Simulation summary

We ran r2SCAN on MgZnO2:Nb (space group Pmc2₁) with Nb substituting 6.25% of Mg, [Nb_Mg] = 1.3×10²¹ cm⁻³ (ordered alloy, periodic array of neutral dopants, at the undoped r2SCAN lattice, site symmetry m) (remark: not checked against measurements) and found that its mean nearest-neighbor distance of Nb is 2.062 Å, its shortest nearest-neighbor distance of Nb is 2.026 Å, its longest nearest-neighbor distance of Nb is 2.167 Å, its displacement of Nb from the lattice site is 0.32 Å, its magnetic moment per dopant is 2.02 μB and its mean nearest-neighbor distance of the replaced atom in the undoped host is 1.964 Å.